Simulation summary

formula  space group  case  functional  result
WSSe  No. 187  biaxially strained by -3% in the (0001) plane, cell otherwise fixed  PBE+D3(BJ)  average nearest-neighbor distance 2.455 Å; shortest S nearest-neighbour distance 2.400 Å; longest S–X distance (X = first-shell neighbor) 2.400 Å
MnCoB8  No. 10  biaxially strained by +3% in the (001) plane, cell otherwise fixed  PBE  average nearest-neighbor distance 1.791 Å; shortest Mn nearest-neighbour distance 2.038 Å; longest Mn–X distance (X = first-shell neighbor) 2.330 Å